DFT results

Crystal; Space group; Case; Functional; Remark; Result
Ge1 Hf2 O8 Si1; I-4, no. 82; V(O)[0] (next to 1 Ge), pure-element reservoirs, 24-atom supercell; PBEsol; doubtful; defect formation enthalpy ΔHf 4.1 eV
Se1 Sn3 Te2; P-3m1, no. 164; biaxial ε∥ = -0.75% in (0001) ∥ {111}_cubic; PBE; -; calculated occupied-unoccupied gap 0.000 eV